DFT results

[r2SCAN] BaAg2GeSe4 (space group I222), Sn substituting for Ge, 1 in 4: cell length a = 7.067 Å, cell length b = 7.445 Å, c-axis length = 8.369 Å, average distance from the dopant site to its 4 nearest neighbors = 2.530 Å, ΔV_atom/V_atom = 1.483 %